First-principles data

GGA-PBEsol predicts that tetragonal MgCdSi$_{2}$P$_{4}$ in #82 (biaxial ε$_{∥}$ = -2.4%, (001) plane) has a strain energy per atom of 7.216 meV/atom and an average in-plane stress (tensile positive) of -2.384 GPa. r²SCAN predicts that orthorhombic AgAlTe$_{2}$ in #31 (biaxial ε$_{∥}$ = +0.8%, (100) plane) has a lattice parameter a of 4.396 Å, a cell length b of 8.991 Å, a lattice parameter c of 6.339 Å, a ρ of 5.170 g/cc, a nearest-neighbor distance averaged over all atoms of 2.622 Å and a min. Al–1NN distance of 2.522 Å.